First-principles data

Crystal	Functional	Remark	Migration barrier of the Sn_Rh–V_Rh complex in the [1-10] direction [eV]	Migration barrier of the Sn_Rh–V_Rh complex in the [33-2] direction [eV]
grain-boundary diffusion of Sn along the Σ11 (113)[1-10] symmetric tilt boundary of fcc Rh	DFT (r2SCAN)	this method missed its lab check	1.31	2.09